DFT results

When Pt incorporated on the Co sublattice in CoNiSi4 [R-3m] (1 in 4) is calculated with PBEsol (remark: doubtful: it includes the strain energy of another functional's geometry), the ΔE_sub is 0.70 eV.

When O incorporated on the N sublattice (site 2 of 3) in Sc3AlN4 [Pmmm] (under +0.75% of biaxial strain in the (100) plane ({110} on the underlying cubic axes), 1 in 16) is calculated with LDA (remark: doubtful: it includes the strain energy of another functional's geometry), the ΔE_sub is -3.08 eV.

We ran r2SCAN on Al substituting for Ge (site 5 of 5) in GeC [Cm] (1 in 15) and found that its ΔE_sub is 0.00 eV.

When Si incorporated on the Ga sublattice in GaAlBAs3 [P3m1] (1 in 9) is calculated with PBE, the ΔE_sub is 1.02 eV.

When Ti incorporated on the Y sublattice in YScF6 [Fm-3m] (1 in 4) is calculated with r2SCAN, the ΔE_sub is 3.41 eV.

We ran PBEsol on Ta incorporated on the Sn sublattice in Ba2SnTiO6 [Fm-3m] (1 in 4) (remark: doubtful: it includes the strain energy of another functional's geometry) and found that its ΔE_sub is -4.19 eV.

We ran PET-OMat-S (machine-learned potential) on Ag incorporated on the Pt sublattice (site 3 of 4) in Pt2PbO4 [P-1] (1 in 8) and found that its ΔE_sub is 0.92 eV.

When Mg incorporated on the Ga sublattice in In2GaAlSb4 [P-4m2] (1 in 4) is calculated with PBEsol, the ΔE_sub is 0.11 eV.

We ran RPBE on Ge incorporated on the Ga sublattice in Ag2GaAlSe4 [I-4] (1 in 4) (remark: doubtful: it includes the strain energy of another functional's geometry) and found that its ΔE_sub is 1.46 eV.

When Mo incorporated on the Cr sublattice in C15 NbCr2 [Fd-3m] (1 in 16) is calculated with LDA (remark: doubtful: it includes the strain energy of another functional's geometry), the ΔE_sub is 0.34 eV.

We ran r2SCAN+D3(BJ)-ATM on S incorporated on the Cl sublattice in Ac2O2BrCl [P4mm] (1 in 4) (remark: doubtful: it includes the strain energy of another functional's geometry) and found that its ΔE_sub is 3.05 eV.

We ran PET-OMat-S (machine-learned potential) on Sb substituting for Ge in CdGeO3 [R-3c] (1 in 8) and found that its ΔE_sub is 0.85 eV.

When Bi substituting for Se in Sn2S3Se [Pmc21] (1 in 4) is calculated with PBE+D3(BJ) (remark: doubtful), the ΔE_sub is 1.40 eV.

When substitutional Mn in platinum (1 in 27) is calculated with PET-OMat-S (machine-learned potential), the ΔE_sub is -1.72 eV.

We ran MS2 on P incorporated on the S sublattice (next to 3 Mo) in SnMoS4 [P-6m2] (1 in 16) (remark: doubtful: it includes the strain energy of another functional's geometry) and found that its ΔE_sub is 1.58 eV.

When V substituting for W in WMoSe4 [P-6m2] (1 in 4) is calculated with PET-OMat-S (machine-learned potential) (remark: doubtful: it includes the strain energy of another functional's geometry), the ΔE_sub is -0.59 eV.

When Sb incorporated on the Ge sublattice (site 2 of 7) in SiGe [Cm] (1 in 21) is calculated with PET-OMAD-S (machine-learned potential), the ΔE_sub is 0.86 eV.

When N incorporated on the O sublattice in montroydite (mercury monoxide) [Pnma] (1 in 16) is calculated with SevenNet-0+D3(BJ) (machine-learned potential), the ΔE_sub is 3.27 eV.

We ran PBE on Zn incorporated on the Co sublattice (site 3 of 3) in Fe9Co7 [Pm-3m] (1 in 14) and found that its ΔE_sub is 0.47 eV.

When B incorporated on the Si sublattice (site 4 of 4) in SiSn [P1] (1 in 16) is calculated with PET-MAD-S 1.6 (machine-learned potential), the ΔE_sub is 0.94 eV.

When Si incorporated on the Ga sublattice in Ag3Ga [Pm-3m] (1 in 8) is calculated with r2SCAN (remark: doubtful), the ΔE_sub is 0.77 eV.

We ran PET-MAD-S 1.6 (machine-learned potential) on Rb substituting for Ba in Ba2SrSi6 [P-1] (1 in 8) and found that its ΔE_sub is 1.32 eV.

When Zn incorporated on the Si sublattice (next to 4 Co) in Co2NiSi6 [P-3m1] (1 in 24) is calculated with r2SCAN+SOC (remark: doubtful: it includes the strain energy of another functional's geometry), the ΔE_sub is 1.19 eV.

When P incorporated on the S sublattice in NbMoSSe3 [P3m1] (1 in 4) is calculated with PBE+D3(BJ), the ΔE_sub is 1.92 eV.